Computed values

## C at the Σ5 (001) twist grain boundary in fcc Cu, one solute atom per 0.64 nm²
r²SCAN results
remark: not checked against measurements
solute energy at the most stable free-surface site on either side of the fracture, relative to interstitial solution in bulk Cu (negative = segregates): -1.16 eV